Calculated properties

| Crystal | Space group | Method | Result |
|---|---|---|---|
| Hg(CN)2 | I-42d | r²SCAN | electronic dielectric constant 2.70 |
| ThZnSbP | #156 | HSE | electronic dielectric constant 13.41; minimum optical phonon frequency at q = 0 65 cm^-1; max. Gamma-point phonon frequency (incl. LO/TO splitting) 335 cm^-1 |